Simulation summary

| crystal | symmetry | case | functional | result |
|---|---|---|---|---|
| IrCoPt$_{6}$Si$_{8}$ | Cm | - | GGA-PBEsol | density of states within about 0.4 eV of the Fermi level 0.240 states/eV per atom; energy of mixing from Pt3IrSi4 and Pt3CoSi4 in the Cm structure 3.405 meV/atom |
| InCuGeSe$_{4}$ | I-4 | neutral In vacancy, 35-atom cell | r²SCAN | net spin moment of the cell 2.999 μB; largest spin moment on one atom 0.233 μB |